First-principles data

We ran HSE06 on r²SCAN geometries on an O atom (bonded to 2 In and 1 Ga; 3.91 Å from the defect) at interstitial H (charge -1; as H on metal; nearest metals In at 1.9 Å, In at 2.1 Å, Ga at 3.1 Å, Ga at 3.1 Å and Zn at 3.4 Å) in amorphous InGaZnO4 of low density (5.24 g/cm³) (remark: such values missed their lab check; a learned potential made the glass; usually not the lowest form at this charge) and found that its quadrupole coupling C_Q of ¹⁷O is 6.10 MHz.

We ran r²SCAN+rVV10 on the reaction Hf* + 4 F* + Hdmae(g) → Hf vacancy + HfF3(dmae)(g) + HF(g) (dmae = 2-dimethylaminoethoxide) at a top Hf atom (originally bonded to already come out onto the surface, 6.3 Å from its site, and has 6 F) on m-HfO2(-111) fluorinated to 18.3 F per nm² (in a rebuilt form of the surface, 1.31 nm² cell) (remark: this method missed its lab check on which materials etch; the surface has many rebuilt forms, and lower ones may exist; the surface is metastable, as it has a lower form) and found that its overall reaction energy per atom removed is 2.50 eV.

When an individual P atom on an uncovered TiN(100) substrate is calculated with r²SCAN+rVV10 (remark: not checked against measurements; the program warned about an electronic state), the adsorption energy from the free atom (negative if bound) is -3.767 eV.

We ran rev-vdW-DF2//r²SCAN+rVV10 on HfCl4 adsorbed on a full inhibitor layer of butylamine (bound by BuNH2 → C4H10N* + ½ H2; 6.1 per nm²) on bare Cu(111) (1.48 nm² cell) (remark: not checked against measurements) and found that its molecular adsorption energy (negative if bound) is -0.26 eV.

When the Au_i defect in alpha-GaN (in its lowest form at each charge) is calculated with DD-r²SCAN (remark: not checked against measurements), the relaxation volume (charge +1, Fermi level at the valence band top) is 22.8 Å³, the relaxation volume (charge +1, Fermi level at the conduction band bottom) is 28.8 Å³, the slope of the formation energy with tensile biaxial strain in the (001) plane (charge +1, Fermi level at the valence band top) is -410 meV/%, the slope of the formation energy with tensile strain under uniaxial stress along [100] (charge +1, Fermi level at the valence band top, minimum over orientations) is -167 meV/% and the slope of the formation energy with tensile strain under uniaxial stress along [100] (charge +1, Fermi level at the valence band top, maximum over orientations) is -79 meV/%.

We ran scalar-relativistic Hartree-Fock on the isolated neutral H–La diatomic system (lowest electronic state found, relative to the separate atoms) (remark: not checked against measurements) and found that its interaction energy (0.25 Å apart) is 751.0 eV, its interaction energy (0.3 Å apart) is 504.0 eV, its interaction energy (0.35 Å apart) is 352.6 eV, its interaction energy (0.4 Å apart) is 256.8 eV, its interaction energy (0.45 Å apart) is 193.4 eV and its interaction energy (0.5 Å apart) is 149.3 eV.

We ran DFT (r2SCAN) on a nearest-neighbor C_i–N_i pair in 4H-SiC (4H polytype, charge +1, on the Si site with 4 C at 1.89 to 1.90 Å and the C site with 4 Si at 1.88 to 1.90 Å, atom: N with 1 C at 1.43 Å and 3 Si at 1.82 to 1.89 Å, part of the defect) and found that its Bader charge of N (ground state) is -2.02 e.

When one He atom in AlN in the amorphous state is calculated with r²SCAN on r²SCAN+rVV10 geometries (remark: not checked against measurements; a learned potential made the glass), the solution energy at the lowest site (from the free gas, negative if bound, median over 5 cells) is 0.60 eV.

We ran HSE06 ΔSCF on r²SCAN+rVV10 geometries on an Al atom (in C2H6Al; bonded to 2 C, and to 2 O of the surface) of reacted AlMe2Cl (split into C2H6Al (on O) and Cl (on Zn)) on hydroxylated wurtzite ZnO(0001), with 5.6 bridging OH per nm² (coverage 0.92 per nm²) (remark: not checked against measurements; the slab has an unscreened polarization field; other products may be lower) and found that its core-level Al 2p3/2 binding-energy shift (relative to Al bonded to 2 C and Cl in gaseous AlMe2Cl) is -4.60 eV.

We ran DFT (LDA) on a nanosheet of MoS2 with 5 layers arranged as AbA BcB AbA CaC AcA (sites lettered from the bottom, anions in capitals) (remark: not checked against measurements) and found that its spacing between the facing atomic planes of layers 1 and 2 (from the bottom) is 2.893 Å, its spacing between the facing atomic planes of layers 2 and 3 (from the bottom) is 2.896 Å, its spacing between the facing atomic planes of layers 3 and 4 (from the bottom) is 2.898 Å and its spacing between the facing atomic planes of layers 4 and 5 (from the bottom) is 2.926 Å.

When the oxidation by aqueous H2O2 of the Si-Si bond at a (100)-like SiHF-Si edge site of the H-terminated Si10 cage model of silicon (3 further explicit waters, etchant at 1 mol/L, multistep oxidation) is calculated with PBE0-D3(BJ)/SMD//B3LYP-D4 (remark: this method missed its lab check; the change with temperature is unreliable), the log10 of the Eyring rate per bond in s⁻¹ (80 °C, 1 mol/L of etchant) is -0.4.

We ran DFT (r2SCAN) on an O atom (neighbours Ga at 1.87 Å (which has 4 O), Zn at 2.00 Å (5 O), Zn at 2.00 Å (3 O), Ga at 2.33 Å (5 O); H at 2.22 Å; 2.22 Å from the defect) at an O vacancy holding one H (charge -1; as H on metal; the missing O was bonded to 2 Ga and 1 Zn; nearest metals Ga at 1.3 Å, Ga at 2.0 Å, Zn at 2.1 Å, Ga at 3.1 Å and Ga at 3.3 Å) in amorphous oxide of Ga and Zn in the atomic ratio 2:1 (remark: such values missed their lab check; a learned potential made the glass; metals trap two of the electrons, and in HSE06 such forms are almost never as stable as charge +1) and found that its quadrupole coupling C_Q of ¹⁷O is 4.67 MHz and its field-gradient asymmetry η is 0.51.

When a surface O atom (bonded to H and Si, and to Hf of the adsorbate; 0.2 Å below the adsorbate-free surface's top heavy atom) beside the adsorbed product of the step B-O-H* + Hf(NMe2)4 → B-O-Hf(NMe2)3* + HNMe2 (earlier: BCl3 binds at O-H and loses Cl as HCl, then H2O replaces the grafted group's Cl with OH, releasing HCl (twice)) on α-cristobalite SiO2(101) with 4.9 single silanols per nm² (coverage 0.61 per nm²) is calculated with r²SCAN ΔSCF on r²SCAN+rVV10 geometries (remark: its lab check passed, but had no case like this; the product may have lower forms), the core-level O 1s binding energy (from the vacuum level of the adsorbate-free surface, calibrated to one measured line) is 538.67 eV, the core-level O 1s binding-energy shift (relative to the substrate's own line) is 0.70 eV, the initial-state part of the O 1s shift (relative to the substrate's own line) is 0.74 eV and the final-state (screening) part of the O 1s shift (relative to the substrate's own line) is -0.04 eV.

We ran a collision-limit estimate on PBE0-D3(BJ) on the gas-phase reaction AsMe2I → AsMe2 + I (remark: not checked against measurements) and found that its log10 of an upper bound on the high-pressure rate constant in s⁻¹ (200 °C) is -8.3, its log10 of an upper bound on the high-pressure rate constant in s⁻¹ (300 °C) is -4.0 and its log10 of an upper bound on the high-pressure rate constant in s⁻¹ (400 °C) is -1.0.

When surface dissociation Al(CH2CHCH2)(N(CH3)2)* → Al(CH2CHCH2)* + N(CH3)2* on NiAl(110) with Al/Ni termination is calculated with rev-vdW-DF2 (remark: this method puts whole depositions too far uphill), the reaction energy (each species adsorbed separately) is 0.81 eV.

When Sb-for-Ga substitution in a freestanding monolayer of GaSe is calculated with r²SCAN+rVV10 + spin-orbit coupling (remark: such values missed their lab check), the transition level above valence band (0/-1) is 2.03 eV, the transition level below conduction band (0/-1) is 0.54 eV, the transition level relative to the vacuum level (0/-1) is -4.03 eV, the transition level above valence band (-1/-2) is 2.80 eV, the transition level below conduction band (-1/-2) is -0.24 eV and the transition level relative to the vacuum level (-1/-2) is -3.25 eV.

We ran r²SCAN-D4//ωB97X-D3(BJ) on the gas-phase dissociation HfCp(OH)2 → Hf(OH)2 + Cp (remark: not checked against measurements) and found that its bond dissociation energy at 0 K is 4.57 eV.

When PCl3 adsorbed on Ge(100)-(2×1), with one H on each dimer atom (1.28 nm² cell, gas at 10 Pa) is calculated with transition-state theory on ωB97M-V//r²SCAN+rVV10 (remark: not checked against measurements), the log10 of the equilibrium fractional coverage by the intact molecule, ignoring reactions (250 °C) is -8.9.

When gaseous SbBr⁻ (anion of: antimony monobromide) is calculated with ωB97M-V//ωB97X-D3(BJ), the ground-state spin multiplicity is 2.

We ran r²SCAN+rVV10 on the reaction Si-O + H2 → Si-H + H-O of one molecule with one Si-O bond in HfSiO4 in the amorphous state (at one 1.6 Å bond picked for a low product, with the attacked Si bonded to 4 O, and the leaving O to 2 Si at an angle of 130° to the bond, before the molecule comes) (remark: a learned potential made the glass) and found that its Bader charge of the attacked Si is 3.25 e and its Bader charge of the leaving O is -1.63 e.

We ran optB88-vdW//r²SCAN+rVV10 on the reaction HfCp(NMe2)3 → Hf(C5H5)(NMe2)2* + NMe2* (HfCp(NMe2)3 = (cyclopentadienyl)tris(dimethylamido)hafnium) at a full inhibitor layer of iodoethane (bound by EtI → C2H4* + I* + ½ H2; 2.7 per nm²) on bare W(110) surface (1.48 nm² cell) (remark: not checked against measurements; the inhibitors move aside, over an unknown barrier) and found that its transition-state energy (relative to the separated reactants) is 1.26 eV, its activation barrier (from the adsorbed state) is 2.17 eV, its shift of the transition-state energy by the inhibitor (inhibited less uninhibited surface, each at its best site) is 3.49 eV and its reaction energy (from the separated reactants to the adsorbed products) is -0.47 eV.

When HCN* on Si-terminated TiSi(210) (cell axes b < c < a) is calculated with detailed balance with unit sticking on optB88-vdW//rev-vdW-DF2 (remark: the same calculation in rev-vdW-DF2 missed its lab check on binding energies), the log10 of the desorption rate constant in s⁻¹ (200 °C) is -0.8, the log10 of the desorption rate constant in s⁻¹ (300 °C) is 2.3 and the log10 of the desorption rate constant in s⁻¹ (400 °C) is 4.5.

We ran r²SCAN ΔSCF on r²SCAN+rVV10 geometries on a C atom (bonded to 3 H and C) of intact adsorbed EtCOOH on a-Al2O3 with OH coverage of 7.2 nm⁻² (coverage 0.90 per nm²) (remark: one small patch, and a learned potential made the glass; the surface is metastable, as it has a lower form) and found that its core-level C 1s binding energy (from the vacuum level of the adsorbate-free surface, calibrated to one measured line) is 290.56 eV.

When the reaction Si-O + HF → Si-F + H-O of one molecule with one Si-O bond in a-SiOₓ (x = 1.5, Si44O66 model) (at one 1.63 Å bond picked as typical, with the attacked Si bonded to 3 O and 1 Si, and the leaving O to 2 Si at an angle of 146° to the bond, before the molecule comes) is calculated with r²SCAN+rVV10 (remark: the glass is a bond-switching model), the Bader charge of the attacked Si is 2.58 e and the Bader charge of the leaving O is -1.65 e.

When the reaction PH2* → PH* + H* (decomposition of an adsorbed fragment; the group's H moves to a surface Si atom that is two bonds from its site, and its P atom bonds to a surface Si atom that is two bonds from its site) at the two atoms of one dimer (Ge-PH2 and Ge-H) on otherwise clean Si(001)-2×1 (2.36 nm² cell) is calculated with RPBE//r²SCAN+rVV10 (remark: r2SCAN+rVV10 missed its lab check on barriers; a bare dimer is flat rather than buckled in some state), the activation barrier is 1.02 eV and the reverse barrier is 1.15 eV.

When the gas-phase reaction SnMe3(nBu) → SnMe3 + nBu is calculated with PBE0-D3(BJ), the bond dissociation enthalpy at 298 K is 266.7 kJ/mol and the reaction entropy at 298 K and 1 bar is 188 J/(mol K).

When Si diffusing by the vacancy mechanism in Nb2N in P-31m (on Nb's site, paired with a vacancy of Nb, rich limits set by the pure elements or spontaneous vacancies, ignoring other compounds) is calculated with RPBE on r²SCAN geometries (remark: the same calculation in r2SCAN missed its lab check; diffusion in real samples may be far faster), the activation energy of diffusion with equilibrium vacancies (Nb-rich) is 4.83 eV and the activation energy of diffusion with equilibrium vacancies (N-rich) is 3.61 eV.

We ran unimolecular rate theory on ωB97M-V//PBE0-D3(BJ) on gaseous W(C6H6)2 (10 Pa in 100 Pa of N2) (remark: this method missed its lab check on main-group rates; the fastest channel needs a change of spin, so may be far slower; a ground state's spin is unsure) and found that its log10 of an upper bound on the total one-step unimolecular decomposition rate in s⁻¹ (100 °C) is -34.4, its log10 of an upper bound on the total one-step unimolecular decomposition rate in s⁻¹ (200 °C) is -22.9, its log10 of an upper bound on the total one-step unimolecular decomposition rate in s⁻¹ (300 °C) is -15.5, its log10 of an upper bound on the total one-step unimolecular decomposition rate in s⁻¹ (400 °C) is -10.2 and its temperature at which an upper bound on the total one-step unimolecular decomposition rate reaches 0.01 s⁻¹ is 660 °C.

We ran r²SCAN-D4//ωB97X-D3(BJ) on the gas-phase dissociative electron attachment e⁻ + IrCp(CO)(CNMe) → Ir(CO)(CNMe) + Cp⁻ (CNMe: methyl isocyanide) (remark: not checked against measurements) and found that its thermochemical threshold energy at 0 K is 2.10 eV.

We ran RPBE ΔSCF on r²SCAN+rVV10 geometries on an O atom (bonded to C) of intact adsorbed CO on 0.25 ML O(hcp)/Ru(0001)-(2×2) (coverage 0.99 per nm²) (remark: not checked against measurements) and found that its core-level O 1s binding-energy shift (relative to O bonded to C in gaseous CO, after adding the adsorbate-free surface's work function) is -5.72 eV.

When an O atom (bonded to 2 In and 2 Zn; 3.35 Å from the defect) at interstitial H (charge -1; as a hydroxyl; nearest metals Zn at 2.4 Å, In at 2.5 Å, Zn at 2.6 Å, In at 2.6 Å and Zn at 2.8 Å) in amorphous oxide of In and Zn in the atomic ratio 1:3 is calculated with HSE06 on r²SCAN geometries (remark: such values missed their lab check; a learned potential made the glass; metals trap two of the electrons, and in HSE06 such forms are almost never as stable as charge +1; includes a lasting rearrangement of the glass), the quadrupole coupling C_Q of ¹⁷O is 1.88 MHz.

When the gas-phase reaction Al(CH3)3 + Si(OH)2(OSiH3)2 → Al(OSi(OH)(OSiH3)2)(CH3)2 + CH4 (second reactant: a molecular model of a geminal silanol; surface modeled: silica) is calculated with PW6B95-D3(BJ)//ωB97X-D3(BJ) (remark: not checked against measurements; the new group bends back onto the metal, which a surface may not allow), the reaction enthalpy at 298 K is -187.6 kJ/mol.